Simulation summary

Cs₂Na₂PBr (P4mm, no. 99), Pb incorporated on the Na sublattice, 25% Pb by AM05 -> total spin moment m_s of the cell 1 μ_B, largest on-site spin moment 0.320 μ_B
GaAl₅N₆, (101̄0)-oriented film, about 9 Å thick ({11-20} on the underlying hexagonal axes) by optB88-vdW -> electron affinity 3.21 eV